Computed values

DFT (r2SCAN) predicts that Ca2Ga4Ir3Ni (space group No. 115) has a reflectance (450 nm) of 56 %, a reflectance (550 nm) of 61 %, a reflectance (633 nm) of 64 % and a reflectance (650 nm) of 64 %.

DFT (r2SCAN) predicts that TiGa2 (space group I41/amd) has a reflectance (450 nm) of 49 %, a reflectance (550 nm) of 51 %, a reflectance (633 nm) of 53 % and a reflectance (650 nm) of 53 %.

DFT (r2SCAN) predicts that AlGaPd2Sr (space group No. 129) has a reflectance (450 nm) of 66 %, a reflectance (550 nm) of 70 %, a reflectance (633 nm) of 74 % and a reflectance (650 nm) of 75 %.

DFT (r2SCAN) gives Au4LaY3 (space group No. 166) a reflectance (450 nm) of 48 %, a reflectance (550 nm) of 46 %, a reflectance (633 nm) of 53 % and a reflectance (650 nm) of 54 %.

DFT (r2SCAN) predicts that Nb6Ta2W (space group No. 2) has a reflectance (450 nm) of 54 %, a reflectance (550 nm) of 52 %, a reflectance (633 nm) of 54 % and a reflectance (650 nm) of 54 %.

DFT (r2SCAN) predicts that AlPd4Sc2Y (space group No. 166) has a reflectance (450 nm) of 39 %, a reflectance (550 nm) of 47 %, a reflectance (633 nm) of 57 % and a reflectance (650 nm) of 59 %.

DFT (r2SCAN) gives CuIn2Sc (space group No. 139) a reflectance (450 nm) of 59 %, a reflectance (550 nm) of 61 %, a reflectance (633 nm) of 59 % and a reflectance (650 nm) of 59 %.

DFT (r2SCAN) gives La4PtRh (space group No. 11) a reflectance (450 nm) of 47 %, a reflectance (550 nm) of 55 %, a reflectance (633 nm) of 59 % and a reflectance (650 nm) of 60 %.

DFT (r2SCAN) gives Ca2Ge3InNi4 (space group No. 115) a reflectance (450 nm) of 45 %, a reflectance (550 nm) of 56 %, a reflectance (633 nm) of 60 % and a reflectance (650 nm) of 60 %.

DFT (r2SCAN) gives Ta3Zr (space group No. 65) a reflectance (450 nm) of 41 %, a reflectance (550 nm) of 40 %, a reflectance (633 nm) of 66 % and a reflectance (650 nm) of 70 %.

DFT (r2SCAN) predicts that IrPd2Al2 (space group Cmmm) has a reflectance (450 nm) of 46 %, a reflectance (550 nm) of 50 %, a reflectance (633 nm) of 52 % and a reflectance (650 nm) of 53 %.

DFT (r2SCAN) gives Sm4MgRh (space group F-43m) a reflectance (450 nm) of 55 %, a reflectance (550 nm) of 60 %, a reflectance (633 nm) of 55 % and a reflectance (650 nm) of 55 %.